{"formula": "hydroxylated α-Al2O3(0001) (15.3 bridging OH/nm²)", "case": "Al atom (bonded to H and 2 C, and to O of the surface) of intact adsorbed AlHMe2, areal coverage of 0.73 per square nanometer", "xc": "HSE06 ΔSCF on r2SCAN+rVV10 geometries", "remark": "not checked against measurements", "core-level Al 2p3/2 binding-energy shift (relative to Al bonded to H and 2 C in gaseous AlHMe2) [eV]": -2.75}